Calculated properties

## β-Si3N4(0001) with 6.0 NH2 and 6.0 NH per nm², after 6.0 exchanges per nm² of NH2 for Cl, one impact of a neutral 50 eV Ar atom, incident along the normal, aimed at a point 0.1 Å from the highest Si atom, on a line that passes 1.00 Å from Cl 1.7 Å above the top and 0.10 Å from Si 0.1 Å below the top, slab at 0 K
RPBE on r²SCAN geometries results
remark: not checked against measurements; an atom too slow to escape was removed all the same; one trajectory, not a mean
net energy change of the relaxed slab plus any departed species at rest, relative to the pristine slab and the free projectile: 8.59 eV